- trigonal YLiSe2 (space group P-3m1): DFT-PBEsol static dielectric constant 19.3
- rhombohedral Mg2BaAs2O8 (space group R-3), at 3 GPa: DFT-r2SCAN static dielectric constant 8.7
- tetragonal GaCd2LiS4 (space group I-42m): r²SCAN+D4 static dielectric constant 8.2
- rhombohedral Be5HgCdS7 (space group R3m): DFT-r2SCAN static dielectric constant 9.9
- pyrochlore lutetium dititanate, at 1.5 GPa: DFT-r2SCAN static dielectric constant 212.6
- monoclinic ordered Mg0.25Cd0.5Zn0.25Se (space group Pm), at 0.5 GPa: DFT-PBEsol (remark: doubtful) static dielectric constant 9.6
- rhombohedral BiAlScLiO6 (space group R3), uniaxially strained by +1.5% along [1-100]: DFT-PBEsol static dielectric constant 15.8
- α-tellurium(IV) oxide (space group P41212), uniaxially strained by +1.2% along [100]: DFT-PBEsol static dielectric constant 26.3 [experiment: unstrained TeO2 (P41212): static permittivity 23.4 (single crystal, 298 K)]